Formula  System  Functional  Remark  Enthalpy at 298 K with respect to the infinitely separated reactants [kJ mol⁻¹]
pre-reaction complex of the gas-phase protolysis HfI4 + (CH3)2NNH2 → Hf(CH3N(CH3)NH)I3 + HI  spin multiplicity 1  PBE0-D3(BJ)//ωB97X-D3(BJ)  not checked against measurements  -100.6
the product complex of the gas-phase ligand exchange Cu(iPr-amd) + BCl3 → CuCl + BCl2N(C(CH3)(NCH(CH3)2))(CH(CH3)2)  singlet; iPr-amd: N,N'-diisopropylacetamidinate  ωB97M-V//ωB97X-D3(BJ)  not checked against measurements  -288.7
reactant complex (RC) for the ligand-exchange reaction Al(C2H5)Cl2 + Zn(C2H5)2 → Al(C2H5)2Cl + Zn(C2H5)Cl in the gas phase  spin multiplicity 1  r²SCAN-D4//ωB97X-D3(BJ)  not checked against measurements  -28.9
reactant complex (RC) for the ligand-exchange reaction RhCl(CO)2 + Ga(CH3)3 → Rh(CH3)(CO)2 + Ga(CH3)2Cl in the gas phase  spin multiplicity 1  r²SCAN-D4//ωB97X-D3(BJ)  not checked against measurements  -127.2
product complex of the gas-phase protolysis Rh(EtCp)(cod) + HI → Rh(cod)I + EtCpH  singlet; EtCpH: 1-ethylcyclopentadiene, cod: 1,5-cyclooctadiene  ωB97M-V//ωB97X-D3(BJ)  not checked against measurements  -41.1
reactant complex (RC) for the ligand-exchange reaction Sn(C2H5)2(CH3)2 + Zn(C2H5)2 → Sn(C2H5)3(CH3) + Zn(C2H5)(CH3) in the gas phase  spin multiplicity 1  PW6B95-D3(BJ)//ωB97X-D3(BJ)  not checked against measurements  -18.9
pre-reactive complex for the protonolysis reaction ZrCl2F2 + HF → ZrClF3 + HCl in the gas phase  spin multiplicity 1  r²SCAN-D4//ωB97X-D3(BJ)  not checked against measurements  -36.3
reactant complex of the gas-phase oxidative addition RhCp(CO) + PH3 → RhH(PH2)Cp(CO)  spin multiplicity 1  ωB97M-V//ωB97X-D3(BJ)  not checked against measurements  -187.8
the reactant complex of the gas-phase insertion Nb(CH3)3Cl2 + SiF2 → Nb(SiClF2)(CH3)3Cl  singlet  PW6B95-D3(BJ)//ωB97X-D3(BJ)  not checked against measurements  -23.5
an intermediate of the gas-phase silylation Ir(Me-amd)(CO)2 + Si2H6 → Ir(SiH3)(CO)2 + SiH3N(C(CH3)(NCH3))(CH3)  singlet, whose only reacting bonds are the old Ir-N and the new Ir-Si; Me-amd: N,N'-dimethylacetamidinate  ωB97M-V//ωB97X-D3(BJ)  not checked against measurements  -112.7
product complex of the gas-phase protolysis Sc(Me-amd)3 + H2O2 → Sc(Me-amd)2(OOH) + HMe-amd  singlet; HMe-amd: N,N'-dimethylacetamidine, Me-amd: N,N'-dimethylacetamidinate  PW6B95-D3(BJ)//ωB97X-D3(BJ)  not checked against measurements  -116.9
reaction intermediate of IrCl(CO)3 + AlI3 → IrI(CO)3 + AlClI2 (ligand exchange, gas phase)  singlet, containing both reactant and product bonds, off the reaction pathway  r²SCAN-D4//ωB97X-D3(BJ)  not checked against measurements  -98.4
reaction intermediate of WOF4 + Al(CH3)2Cl → WOClF3 + Al(CH3)2F (ligand exchange, gas phase)  total spin 0, having both the existing and the new bonds  ωB97M-V//ωB97X-D3(BJ)  not checked against measurements  -104.5
reactant complex (RC) for the ligand-exchange reaction IrH2F4 + SiH4 → IrH3F3 + SiH3F in the gas phase  multiplicity: doublet  PBE0-D3(BJ)//ωB97X-D3(BJ)  not checked against measurements; a species has a lower, rearranged form; strong spin-orbit coupling is left out  36.6
intermediate of the gas-phase ligand exchange Zr(N(CH3)2)4 + AlH3 → ZrH(N(CH3)2)3 + AlH2(N(CH3)2)  total spin 0, having both the existing and the new bonds  ωB97M-V//ωB97X-D3(BJ)  not checked against measurements  -166.7
intermediate of the gas-phase protolysis SiH(N(CH3)2)3 + HBr → SiHBr(N(CH3)2)2 + HN(CH3)2  multiplicity = 1, with the newly formed H-N bond, the pre-existing Si-N bond and no other reacting bond  r²SCAN-D4//ωB97X-D3(BJ)  not checked against measurements  -64.3